DFT results

- Cs3KTe2Cl8I4 (P-4m2): WC (remark: doubtful: the cell and its end members may not have kept one structure) alloy formation enthalpy from the I4/mmm parent compounds Cs2TeCl4I2 and K2TeCl4I2 1.509 meV per atom